First-principles data

1. a Ge dangling bond (backed by two Si and one Ge) near the interface of SiO2 on relaxed Si0.5Ge0.5(001), 0.5 Å into the Si0.5Ge0.5 from interface 2, total charge 0, reaction: Ge-H + H2O → Ge-OH + H2: RPBE (remark: one path at one site in one model; the products have a lower arrangement; not checked against measurements) reverse barrier 0.98 eV, reaction energy (final less initial state) 1.12 eV
2. (2×1) Si(100) with F on every dimer atom, one each, etch step (*Si)SiF3 + Br(g) → *Si• + SiBrF3(g) (Br• breaking the last Si-Si back bond; once the site has reacted with 2 F2), 1.18 nm^2 surface supercell: r2SCAN+rVV10 (remark: this method missed its lab check on barriers; a barrierless path may exist; its electronic state is in doubt; semilocal DFT tends to lower or remove radicals' barriers) reverse barrier (from the adsorbed products) 2.32 eV, overall barrier (largest rise from any state to a later one, desorption included) 0.50 eV
3. hydroxylated monoclinic HfO2(-111), with 2.3 terminal OH, 2.3 bridging OH and 2.3 H2O per nm², reaction O-H* + SiH3(NiPr2) → O-SiH3* + HNiPr2 (first ligand exchange), 1.31 nm² cell: rev-vdW-DF2//r2SCAN+rVV10 (remark: r2SCAN+rVV10 missed its lab check on barriers; a higher saddle may lie on the way; the by-product is still bonded) reverse barrier (from the adsorbed products) 0.76 eV
4. Si₂Ge≡Si• centre near the HfO2/SiO2/Si0.5Ge0.5(001) interface, Si0.5Ge0.5 pseudomorphically strained to Si, 0.5 Å into the Si0.5Ge0.5 from interface 1, the upper (001) face of Si0.5Ge0.5 against SiO2, total charge 0, reaction: Si-H → bare Si + H in a nearby bond: r2SCAN meta-GGA (remark: one path at one site in one model; the products have a lower arrangement; the same calculation in HSE06 missed its lab check) reverse barrier 0.63 eV, reaction energy (final less initial state) 1.80 eV
5. GeO2/Ge(001) interface with a nearby oxygen vacancy, 1.9 Å into the amorphous GeO2 from interface 1, total charge 0, reaction: Ge-Ge + H2O → Ge-OH + H-Ge: RPBE (remark: one path at one site in one model; may include a change elsewhere in the stack; the products have a lower arrangement; not checked against measurements) reverse barrier 0.93 eV, reaction energy (final less initial state) 0.64 eV
6. interface-adjacent O vacancy for o-Hf0.5Zr0.5O2(100) on a-Al2O3, 0.1 Å into the orthorhombic Hf0.5Zr0.5O2 from interface 2, total charge +1, reaction: H in the O vacancy → the vacancy + H on a nearby anion: HSE06 hybrid DFT (remark: one path at one site in one model; the products have a lower arrangement; not checked against measurements) reverse barrier 0.54 eV
7. hydroxylated bixbyite In2O3(111) surface with a bridging OH density of 3.4 nm⁻², reaction O-H* + Ta(NMe2)5 → O-Ta(NMe2)4* + HNMe2 (first ligand exchange), periodic surface cell, 1.78 nm²: rev-vdW-DF2//r2SCAN+rVV10 (remark: r2SCAN+rVV10 missed its lab check on barriers; a barrierless path may exist; charge probably enters the slab's conduction band, so it's sensitive to the k-mesh and method) reverse barrier (from the adsorbed products) 0.82 eV
8. three-coordinated Si defect (2 × Si, 1 × O neighbors) near the interface of Si(001) with HfSiO4, 0.7 Å into the Si from interface 1, the upper (001) face of Si against HfSiO4, total charge 0, reaction: Si-H → H in one of that atom's back bonds: HSE06 hybrid DFT (remark: one path at one site in one model; the end is hardly a minimum; this method missed its lab check) reverse barrier 0.02 eV, reaction energy (final less initial state) 2.02 eV
9. β-Si3N4(0001) surface terminated with 6.0 F and 6.0 NH per nm², etch step (*N)2SiF2 + Cl(g) → (*N)SiClF2 + *N• (Cl• breaking the Si-N back bond, from the Si side; once the site has reacted with 1 HF; the site also has a dative bond to *NH2), 1.50 nm^2 surface supercell: r2SCAN+rVV10 (remark: this method missed its lab check on barriers; any barrier to the etchant's arrival is left out; other bonds change too; semilocal DFT tends to lower or remove radicals' barriers; the saddle covers only a later part of the step; the saddle covers only part of the step; the saddle may be that of another motion) reverse barrier 0.60 eV
10. α-cristobalite SiO2(101) at a hydroxyl coverage of 4.9 nm⁻² (one OH per silanol Si), reaction O-H* + SiMe3(NHSiMe3) + MeNH2 → O-SiMe3* + SiMe3(NH2) + MeNH2 (first ligand exchange), slab area 1.63 nm² per cell: RPBE//r2SCAN+rVV10 (remark: r2SCAN+rVV10 missed its lab check on barriers; a higher saddle may lie on the way; a lower path may exist; the saddle covers only a later part of the step; the saddle covers only part of the step) reverse barrier (from an intermediate) 0.15 eV
11. bare (110) facet of GaP, etch step CF4(g) → CF3 (near the surface, with no covalent bond to it) + F (on 1 Ga) (CF4 breaking its C-F bond), 1.25 nm^2 surface supercell: r2SCAN+rVV10 (remark: not checked against measurements; a spin crossing wasn't calculated; its electronic state is in doubt) reverse barrier 0.25 eV
12. Si0.5Ge0.5(100)-2×1 capped with one F per dimer atom, etch step (*Ge)GeF3 + *Ge-F → *Ge + *Ge + GeF4(g) (GeF4 leaving, with a neighbour's F; once the site has reacted with 2 F2), 1.22 nm^2 surface supercell: r2SCAN+rVV10 (remark: this method missed its lab check on barriers; a higher saddle may lie on the way; one random arrangement of the alloy; the saddle covers only a later part of the step; the saddle covers only part of the step) reverse barrier (from the adsorbed products) 0.43 eV
13. clean Si(001)-2×1 with a single P atom immediately beneath the site, reaction BH3(g) → BH2* + H* (dissociative adsorption) at the two atoms of one dimer (bare Si and bare Si), periodic surface cell, 2.36 nm²: rev-vdW-DF2//r2SCAN+rVV10 (remark: r2SCAN+rVV10 missed its lab check on barriers; a higher saddle may lie on the way; the saddle covers only a later part of the step; the saddle covers only part of the step) reverse barrier 0.08 eV
14. hydroxylated h-La2O3(0001) with 10.0 OH/nm², reaction O-H* + TaCl5 → O-TaCl4* + HCl (first ligand exchange), periodic surface cell, 1.20 nm²: RPBE//r2SCAN+rVV10 (remark: r2SCAN+rVV10 missed its lab check on barriers; a higher saddle may lie on the way; the saddle covers only a later part of the step; the saddle covers only part of the step; the saddle may be that of another motion) reverse barrier (from the adsorbed products) 0.13 eV
15. an O vacancy near the interface of monoclinic HfO2(001) on amorphous SiO2, 0.5 Å into the monoclinic HfO2 from interface 2, total charge 0, reaction: the O vacancy + H2 → 2 H on its cations: HSE06 hybrid DFT (remark: one path at one site in one model; not checked against measurements) reverse barrier 2.41 eV
16. a-InGaZnO4 surface, OH coverage 6.9 nm⁻², reaction O-H* + Si(OEt)4 → O-Si(OEt)3* + EtOH (first ligand exchange), periodic surface cell, 1.16 nm²: RPBE//r2SCAN+rVV10 (remark: r2SCAN+rVV10 missed its lab check on barriers; one patch of a glass that a learned potential made) reverse barrier (largest rise from a minimum to a saddle) 1.32 eV
17. bare wurtzite ZnO(10-10), ligand transfer O* + SiF4 → O-SiF3* + F*, which hands F to a top Zn atom (originally bonded to 3 O), 1.34 nm² cell: HSE06-D3(BJ)//r2SCAN+rVV10 (remark: not checked against measurements; a higher saddle may lie on the way; the saddle covers only a later part of the step; the saddle covers only part of the step) reverse barrier 0.01 eV
18. unpassivated MgO(100) surface, etch step PF3(g) → F (on 2 Mg) + PF2 (on 2 Mg and 1 O), with the surface's Mg-O parted (PF3 breaking its P-F bond), supercell cross-section 1.41 nm²: rev-vdW-DF2//r2SCAN+rVV10 (remark: not checked against measurements; the path starts from an adduct; the product is barely a minimum; the saddle covers only a later part of the step; the saddle covers only part of the step; the saddle may be that of another motion) reverse barrier 0.00 eV
19. InN(0001) with adsorbed H, reaction Al(CH3)3(g) + H* → Al(CH3)2* + CH4(g) (exchange with a surface group; the molecule's C atom bonds to the surface group's H atom, and the rest of the molecule stays on the surface) at a surface In atom, 0.75 ML H coverage, 1.30 nm² surface cell: HSE06-D3(BJ)//r2SCAN+rVV10 (remark: not checked against measurements; a carrier lies partly on the slab's underside; its electronic state is in doubt; the barrier may be largely the molecule's release from another site; the product isn't quite the equation's) reverse barrier (from the adsorbed products) 1.73 eV
20. Ge(100)-(2×1), with one H on each dimer atom, etch step (*Ge)Ge(OH)3 + H2O(g) → *GeH + Ge(OH)4(g) (H2O breaking the last Ge-Ge back bond; once the site has reacted with 2 H2O), 1.28 nm² cell: HSE06-D3(BJ)//r2SCAN+rVV10 (remark: r2SCAN+rVV10 missed its lab check on barriers; may include the relief of strain in an etched pit) reverse barrier (from the adsorbed products) 1.40 eV
21. interface between SiO2 and Si(001) in model 3, Si dangling bond (backed by three Si, a centre of the Pb family) near the interface, 0.9 Å into the Si from interface 1, total charge 0, reaction: Si-H + H2O → Si-OH + H2: r2SCAN+rVV10 (remark: one path at one site in one model; not checked against measurements) reverse barrier 1.78 eV
22. Ge3≡Ge• dangling bond near the HfO2/Ge(001) interface, 0.7 Å into the Ge from interface 2, the lower (001) face of Ge against HfO2, total charge 0, reaction: Ge-H + HF → Ge-F + H2: HSE06 hybrid DFT (remark: one path at one site in one model; an end point may not be fully relaxed; more than one step, with one saddle converged; HSE06 and r2SCAN have different tops; not checked against measurements) reverse barrier 0.64 eV
23. hydroxyl-covered β-phase Ga2O3(010), terminal OH 5.8 nm⁻², bridging OH 5.8 nm⁻², etch step *Ga + *OH + HBr(g) → *Ga-Br + H2O(g) (HBr turning OH into H2O), supercell cross-section 1.37 nm²: rev-vdW-DF2//r2SCAN+rVV10 (remark: not checked against measurements; a barrierless path may exist; a higher saddle may lie on the way; the saddle covers only a later part of the step; the saddle covers only part of the step) reverse barrier (from the adsorbed products) 0.56 eV
24. otherwise H-terminated 3C-SiC(001)-(2×1) surface, reaction AlCl3(g) → AlCl2* + Cl* (dissociative adsorption) at the two atoms of one dimer (bare Si and bare Si), periodic surface cell, 1.52 nm²: r2SCAN+rVV10 (remark: this method missed its lab check on barriers; a higher saddle may lie on the way; the saddle covers only a later part of the step; the saddle covers only part of the step) reverse barrier 0.13 eV